Relaxed structures from a DFT study of the aqueous equilibrium [Hf(OH)4(H2O)2] + C6H5NO2 ⇌ [Hf(C6H4NO2)(OH)3(H2O)2] + H2O; ligand, in any protonation state: picolinate

They can include metastable forms and fragments. Learned potentials proposed many of the starting structures.

A dissolved species (6 C, 9 H, 1 Hf, 1 N and 6 O atoms, singlet), relaxed in B3LYP-D4 in a continuum of water:
23
pbc="F F F"
Hf -0.683 -1.784 -0.36
N 0.336 0.248 0.421
C 0.235 0.755 1.656
C 0.89 1.93 2.029
C 1.672 2.595 1.084
C 1.776 2.064 -0.204
C 1.092 0.887 -0.494
C 1.145 0.228 -1.853
O 0.46 -0.865 -1.941
O 1.799 0.72 -2.774
H -0.385 0.203 2.365
H 0.782 2.309 3.046
H 2.196 3.517 1.345
H 2.376 2.546 -0.976
O -1.558 -3.155 -1.551
O 0.814 -2.908 0.336
O -2.197 -0.192 -1.164
O -1.864 -1.708 1.252
H -2.284 -0.971 1.711
H -2.303 -2.984 -2.143
H 1.012 -3.143 1.252
H -2.182 0.015 -2.113
H -3.13 -0.308 -0.926

A dissolved species (6 C, 11 H, 1 Hf, 1 N and 7 O atoms, singlet), relaxed in B3LYP-D4 in a continuum of water:
26
pbc="F F F"
Hf 0.605 1.139 0.871
N -0.097 -0.654 -0.598
C 0.461 -0.945 -1.779
C 0.039 -2.029 -2.552
C -0.999 -2.831 -2.078
C -1.58 -2.525 -0.845
C -1.097 -1.429 -0.135
C -1.648 -1.025 1.212
O -1.07 -0.004 1.739
O -2.577 -1.655 1.729
H 1.264 -0.287 -2.111
H 0.523 -2.231 -3.508
H -1.353 -3.685 -2.66
H -2.393 -3.122 -0.431
O -1.346 1.963 -0.16
O 2.576 2.31 1.461
O 1.327 1.829 -0.914
O 1.823 -0.322 1.598
O 0.128 2.475 2.344
H 1.953 2.565 -0.898
H 1.495 -1.229 1.667
H -1.211 2.783 -0.662
H -0.776 2.468 2.686
H 2.659 2.438 2.421
H 3.4 1.877 1.183
H -2.107 2.126 0.421

A dissolved species (6 C, 11 H, 1 Hf, 1 N and 7 O atoms, singlet), relaxed in B3LYP-D4 in a continuum of water:
26
pbc="F F F"
Hf -0.597 2.285 0.84
N 0.823 -1.15 0.05
C 0.904 -2.403 0.518
C 1.122 -3.468 -0.35
C 1.252 -3.202 -1.714
C 1.165 -1.883 -2.173
C 0.946 -0.856 -1.261
C 0.847 0.597 -1.696
O 0.59 1.451 -0.783
O 1.034 0.861 -2.888
H 0.79 -2.523 1.596
H 1.186 -4.483 0.044
H 1.422 -4.016 -2.421
H 1.263 -1.642 -3.23
O -1.688 3.286 -0.573
O -2.053 0.511 0.228
O -1.842 2.627 2.4
O 0.728 3.748 1.242
O 0.332 0.667 1.847
H 0.637 -0.365 0.793
H -2.639 3.455 -0.543
H -2.113 -0.238 0.842
H -2.966 0.742 -0.005
H -2.54 2.026 2.694
H 1.448 3.663 1.882
H -0.049 0.31 2.661

A dissolved species (6 C, 7 H, 1 Hf, 1 N and 5 O atoms, singlet), relaxed in B3LYP-D4 in a continuum of water:
20
pbc="F F F"
Hf 1.244 1.141 1.298
N 0.042 -0.14 -0.309
C 0.449 -0.382 -1.563
C -0.321 -1.132 -2.453
C -1.545 -1.644 -2.019
C -1.966 -1.39 -0.711
C -1.14 -0.631 0.112
C -1.485 -0.29 1.542
O -0.585 0.427 2.145
O -2.532 -0.671 2.058
H 1.415 0.036 -1.856
H 0.042 -1.308 -3.466
H -2.168 -2.235 -2.693
H -2.913 -1.769 -0.328
O 1.81 1.835 3.065
O 2.85 0.053 0.836
O 1.07 2.717 0.111
H 1.419 1.981 3.935
H 3.091 -0.239 -0.055
H 1.224 3.642 0.35

A dissolved species with 12 outer waters (6 C, 33 H, 1 Hf, 1 N and 18 O atoms, singlet), relaxed in B3LYP-D4 in a continuum of water:
59
pbc="F F F"
Hf 0.442 0.408 0.018
N 1.23 2.639 0.361
C 1.16 3.311 1.517
C 1.661 4.609 1.647
C 2.25 5.219 0.54
C 2.32 4.514 -0.666
C 1.798 3.225 -0.711
C 1.825 2.384 -1.964
O 1.305 1.203 -1.823
O 2.305 2.811 -3.012
H 0.689 2.795 2.355
H 1.585 5.123 2.606
H 2.65 6.232 0.61
H 2.77 4.949 -1.558
O -0.312 -1.313 -0.8
O 2.218 -0.29 0.647
O -1.343 1.571 -0.822
O -0.492 0.479 1.767
H -1.352 0.832 2.097
H 0.151 -1.752 -1.549
H 2.323 -0.809 1.477
H -1.52 1.371 -1.784
H -2.211 1.391 -0.384
O -0.435 -1.84 3.177
H -0.417 -0.978 2.683
H -0.553 -2.502 2.457
O -2.989 1.119 2.7
H -3.401 0.92 1.832
H -3.071 0.29 3.227
O -3.789 0.704 0.071
H -4.558 1.141 -0.325
H -3.619 -0.101 -0.48
O 1.057 -2.453 -2.945
H 0.899 -1.686 -3.548
H 0.702 -3.234 -3.393
O -2.012 0.739 -3.302
H -1.174 0.429 -3.712
H -2.412 -0.063 -2.904
O 2.391 -2.012 2.864
H 1.445 -1.958 3.125
H 2.418 -2.791 2.261
O 0.54 -0.061 -4.125
H 0.929 0.439 -3.367
H 0.969 0.285 -4.922
O -2.886 -1.291 -1.54
H -3.222 -2.194 -1.635
H -1.938 -1.372 -1.237
O 2.228 -4.049 0.942
H 1.252 -3.949 0.885
H 2.571 -3.503 0.195
O 3.12 -2.295 -1.037
H 2.453 -2.37 -1.751
H 2.825 -1.519 -0.499
O -2.926 -1.236 4.202
H -3.563 -1.907 3.912
H -2.049 -1.553 3.87
O -0.507 -3.414 0.891
H -0.493 -2.65 0.251
H -1.236 -3.986 0.609

A dissolved species with 12 outer waters (6 C, 33 H, 1 Hf, 1 N and 18 O atoms, singlet), relaxed in B3LYP-D4 in a continuum of water:
59
pbc="F F F"
Hf 0.478 -0.257 0.851
N 1.691 1.789 1.081
C 1.789 2.509 2.205
C 2.548 3.68 2.266
C 3.22 4.108 1.121
C 3.113 3.355 -0.052
C 2.336 2.201 -0.028
C 2.16 1.303 -1.225
O 1.485 0.233 -1.005
O 2.637 1.608 -2.329
H 1.246 2.136 3.075
H 2.606 4.238 3.201
H 3.823 5.018 1.138
H 3.622 3.649 -0.969
O -0.472 -1.813 -0.018
O 2.025 -1.216 1.723
O -1.046 1.176 0.002
O -0.519 0.062 2.587
H -1.35 0.557 2.634
H -0.797 -1.801 -0.951
H 2.125 -1.375 2.672
H -1.174 1.181 -0.985
H -1.947 1.096 0.423
O -2.431 -3.578 3.076
H -1.85 -3.013 3.651
H -2.998 -4.086 3.675
O -3.054 -1.931 0.955
H -3.005 -2.525 1.739
H -2.115 -1.874 0.645
O -3.937 -2.775 -1.507
H -4.763 -2.321 -1.73
H -3.74 -2.512 -0.573
O 0.748 0.776 -4.242
H 0.737 -0.209 -4.294
H 1.5 0.994 -3.651
O -1.412 1.073 -2.659
H -0.618 1.05 -3.264
H -2.05 1.677 -3.067
O 4.527 -0.323 0.923
H 4.531 0.632 1.08
H 3.626 -0.617 1.201
O -0.466 -4.337 1.132
H -1.152 -4.217 1.819
H -0.425 -3.456 0.691
O -1.61 -1.69 -2.52
H -2.491 -2.061 -2.274
H -1.723 -0.715 -2.585
O -3.328 0.747 1.326
H -3.349 -0.241 1.239
H -4.164 1.063 0.953
O 0.514 -1.994 -4.218
H 0.268 -2.384 -5.07
H -0.307 -2.026 -3.671
O -0.685 -1.959 4.368
H -0.616 -1.187 3.743
H -0.959 -1.578 5.216
O 2.52 4.136 -3.546
H 2.093 4.737 -2.918
H 2.585 3.286 -3.062

A dissolved species with 12 outer waters (6 C, 35 H, 1 Hf, 1 N and 19 O atoms, singlet), relaxed in B3LYP-D4 in a continuum of water:
62
pbc="F F F"
Hf -0.346 0.006 -0.206
N -1.539 -1.081 -2.003
C -1.222 -1.001 -3.301
C -1.913 -1.717 -4.281
C -2.97 -2.541 -3.897
C -3.301 -2.622 -2.543
C -2.56 -1.877 -1.629
C -2.852 -1.906 -0.15
O -2.08 -1.159 0.564
O -3.769 -2.598 0.301
H -0.397 -0.341 -3.561
H -1.617 -1.621 -5.327
H -3.53 -3.113 -4.639
H -4.119 -3.249 -2.189
O -2.127 1.408 -0.55
O 1.858 0.658 0.443
O 0.375 1.06 -1.821
O 0.604 -1.795 -0.235
O -0.455 0.802 1.713
H 0.769 1.917 -1.599
H 0.856 -2.189 0.633
H -1.838 2.325 -0.798
H -1.327 0.801 2.132
H 2.027 0.412 1.384
H 2.488 0.113 -0.093
H -2.748 1.538 0.222
O -2.5 4.165 2.546
H -1.564 4.055 2.267
H -2.469 4.231 3.512
O 3.864 -4.008 1.853
H 4.521 -3.778 2.528
H 4.265 -3.718 0.995
O -3.751 1.892 1.533
H -3.328 2.673 1.962
H -3.627 1.142 2.156
O 4.84 -3.221 -0.586
H 4.247 -2.466 -0.837
H 5.73 -2.839 -0.537
O -1.299 3.966 -0.876
H -0.626 4.078 -1.565
H -0.791 3.881 -0.029
O 1.416 -2.768 2.257
H 1.577 -1.892 2.665
H 2.307 -3.173 2.137
O -3.292 -0.465 2.95
H -2.82 -0.847 2.174
H -2.659 -0.512 3.683
O -0.023 3.494 1.506
H -0.142 2.511 1.587
H 0.921 3.609 1.253
O 2.314 0.056 -3.43
H 1.587 0.458 -2.881
H 2.865 0.802 -3.707
O 3.085 -1.228 -1.114
H 2.181 -1.578 -0.88
H 2.966 -0.832 -2.01
O 2.585 3.351 0.556
H 2.399 2.395 0.411
H 2.662 3.73 -0.333
O 1.635 -0.089 3.069
H 0.755 0.273 2.771
H 1.902 0.422 3.846

A dissolved species with 12 outer waters (6 C, 35 H, 1 Hf, 1 N and 19 O atoms, singlet), relaxed in B3LYP-D4 in a continuum of water:
62
pbc="F F F"
Hf -0.052 0.479 -0.62
N -1.169 -1.148 -2.001
C -0.931 -1.325 -3.305
C -1.572 -2.321 -4.047
C -2.496 -3.149 -3.409
C -2.745 -2.959 -2.048
C -2.053 -1.952 -1.381
C -2.221 -1.687 0.09
O -1.423 -0.806 0.572
O -3.073 -2.295 0.757
H -0.212 -0.646 -3.764
H -1.344 -2.434 -5.107
H -3.016 -3.933 -3.963
H -3.456 -3.58 -1.502
O -2.167 1.38 -0.796
O 1.997 1.523 -0.63
O 0.019 1.455 -2.439
O 1.245 -1.089 -0.398
O -0.068 1.57 1.158
H 0.915 1.723 -2.686
H 0.911 -1.959 -0.09
H -2.174 2.24 -1.292
H -0.95 1.67 1.566
H 1.994 2.422 -0.233
H 2.906 1.143 -0.51
H -2.57 1.547 0.093
O -1.718 3.524 -2.387
H -0.989 2.873 -2.553
H -1.304 4.222 -1.826
O 3.262 -3.729 1.721
H 3.356 -4.017 2.641
H 3.306 -2.741 1.752
O 3.172 -1.002 1.494
H 2.738 -0.471 2.199
H 2.473 -1.024 0.783
O -2.869 1.715 1.801
H -3.403 2.455 2.124
H -3.252 0.897 2.212
O 1.465 0.478 3.085
H 0.922 0.95 2.393
H 1.58 1.104 3.815
O 4.48 0.501 -0.313
H 4.215 -0.034 0.478
H 5.159 1.123 -0.011
O 0.56 -3.473 0.969
H 0.253 -2.924 1.725
H 1.487 -3.694 1.209
O 1.223 3.826 0.687
H 0.672 3.054 1.009
H 1.68 4.179 1.466
O -0.349 -1.678 2.983
H -0.858 -1.282 2.244
H 0.337 -1.001 3.165
O -3.78 -0.631 2.856
H -4.744 -0.688 2.943
H -3.545 -1.293 2.16
O 3.241 -1.283 -2.265
H 3.886 -0.699 -1.828
H 2.476 -1.262 -1.64
O -0.473 5.42 -0.764
H 0.137 4.896 -0.189
H -1.095 5.841 -0.151
